Calculations on a freestanding (1̄11)-oriented monoclinic Hf₀.₅Zr₀.₅O₂ (P21/c) thin film with a thickness of 6 cation layers (Hf and Zr in alternate planes, with 2 H2O taken up on each face, doped with 2 N for O and 1 O vacancy per 44 Å² cell, dopants in the second cation layer at the face with the higher vacuum level before doping) with one-shot HSE06 on r2SCAN+rVV10 orbitals and geometries (remark: not checked against measurements) yield a ΔE_sol (reactant NH₃, product H₂O) of 2.961 eV per N.